- brucite magnesium dihydroxide [P-3m1]: HSE06 calculated least direct gap 6.45 eV, calculated band gap with spin-orbit coupling 6.44 eV
- trigonal KCoCdH6 [P312]: HSE06 calculated least direct gap 4.12 eV, calculated band gap with spin-orbit coupling 3.38 eV